{"compound": "CoNi3Si4", "space_group": "No. 146", "system": "biaxially strained by -1.5% in the (0001) plane, cell otherwise fixed", "method": "PBEsol", "average DOS within approximately ±0.2 eV of the Fermi level [states/eV per atom]": 0.251, "energy relative to the unstrained structure [meV per atom]": 7.927, "average of the two in-plane principal stresses (tension taken as positive) [GPa]": -7.921}
{"compound": "WS3 (tungsten trisulfide)", "space_group": "No. 130", "method": "HSE06", "theoretical E_gap [eV]": 1.3}
{"compound": "Ta3NbC4", "space_group": "No. 47", "method": "PBEsol", "average DOS within approximately ±0.2 eV of the Fermi level [states/eV per atom]": 0.300}
{"compound": "Pt3NiGeSi3", "space_group": "No. 6", "method": "WC", "average DOS within approximately ±0.2 eV of the Fermi level [states/eV per atom]": 0.272}